[r2SCAN+rVV10] PaCdTlBr₆ (space group P-31c): magnetisation = 0.073 T
[r2SCAN+rVV10] Cs3Na2NpS6 (space group C2/m): energy of formation = -1.28 eV per atom
[r2SCAN meta-GGA] Pt5Ag2Zn (space group I4/mmm): resistivity times mean free path along worst axis = 31.7 ×10⁻¹⁶ Ω m²
[r2SCAN meta-GGA] SrFeN2 (space group P-1): bulk over shear modulus = 3.19, longitudinal sound speed = 4.84 km/s, transverse sound speed = 2.28 km/s, mean sound speed = 2.56 km/s, Debye temperature = 314 K, minimum lattice thermal conductivity = 0.88 W/(m K)
[r2SCAN+U] Mn₈AgLa₇O₂₄ (space group Pm-3m): mean Bader basin volume (Ag) = 17.9 Å³, mean Bader basin volume (La) = 17.4 Å³, mean Bader basin volume (Mn) = 6.9 Å³, mean Bader basin volume (O) = 11.3 Å³
[r2SCAN + spin-orbit coupling] C₁₂H₁₂I₂N₂Zn (space group C2/c): valence spin splitting = 0.00 meV, valence spin splitting coefficient α = 0.00 eV Å, conduction spin splitting = 0.00 meV, conduction spin splitting coefficient α = 0.00 eV Å
[r2SCAN meta-GGA] AuNb₂TiN (space group P4/mmm): resistivity times mean free path along worst axis = 22.2 ×10⁻¹⁶ Ω m²
[r2SCAN+U shifted to the HSE06 gap] ULaO₂Cl₂ (space group P4mm): refractive index at long wavelengths = 2.08, electronic permittivity = 4.32, refractive index at 589 nm = 2.17, birefringence at long wavelengths = 0.058, birefringence at 589 nm = 0.068, onset of direct absorption at 1 per μm = 2.37 eV
[r2SCAN meta-GGA] Ag2Cu(NO3)4 (space group P-1): mean Bader charge (Ag) = 0.81 e, mean Bader charge (Cu) = 1.25 e, mean Bader charge (N) = 0.90 e, mean Bader charge (O) = -0.54 e
[r2SCAN+rVV10] HgFr₂PoS (space group P2₁/m): mean Bader charge (Fr) = 0.78 e, mean Bader charge (Hg) = 0.09 e, mean Bader charge (Po) = -0.60 e, mean Bader charge (S) = -1.05 e
[r2SCAN+rVV10] vanadium disulfide (VS₂) (space group P6₃mc): log moment slope with log volume = 0.56, hydrostatic bulk modulus = 35.7 GPa
[r2SCAN meta-GGA] Ga₂Ru₄FeSc (space group P4/mmm): log moment slope with log volume = 0.94, hydrostatic bulk modulus = 208 GPa